DFT results

Q: What does r2SCAN+rVV10 give for cation–anion codoped Pca2₁ HfO2 (Al on 6.25% of cation sites, H on 3.12% of anion sites) (stress-free, one quasi-random Hf30Al2O62H2 cell)?
A: The mean Bader net atomic charge on aluminum is 2.60 e, the mean Bader net atomic charge on hafnium is 2.72 e, the mean Bader net atomic charge on oxygen is -1.38 e and the mean Bader net atomic charge on hydrogen is -0.61 e.

Q: What does r2SCAN+rVV10 give for zinc blende Al0.75Sc0.25N with Zn on 8.33% of the cation sites and Hf on 8.33% of the cation sites (stress-free, one quasi-random Al28Sc12Hf4Zn4N48 cell)?
A: The mean Bader net atomic charge on aluminum is 2.48 e, the mean Bader net atomic charge on scandium is 1.87 e, the mean Bader net atomic charge on zinc is 1.05 e, the mean Bader net atomic charge on hafnium is 2.28 e and the mean Bader net atomic charge on nitrogen is -2.19 e.

Q: What does r2SCAN+rVV10 give for Al-doped antipolar orthorhombic Pbca ZrO2 with 12.5% Al on the cation sites and 3.12% charge-compensating O vacancies on the O sites (clamped to the polar phase's (111) plane at -2% biaxial strain, in its own lowest orientation, one quasi-random Zr28Al4O62 cell)?
A: The mean Bader net atomic charge on aluminum is 2.59 e, the mean Bader net atomic charge on zirconium is 2.68 e and the mean Bader net atomic charge on oxygen is -1.38 e.

Q: What does r2SCAN+rVV10 give for zinc blende AlN with Li on 8.33% of the cation sites and V on 8.33% of the cation sites (stress-free, one quasi-random Al40Li4V4N48 cell) (remark: an electronic state is unsure)?
A: The mean Bader net atomic charge on aluminum is 2.49 e, the mean Bader net atomic charge on vanadium is 1.98 e, the mean Bader net atomic charge on lithium is 0.87 e and the mean Bader net atomic charge on nitrogen is -2.31 e.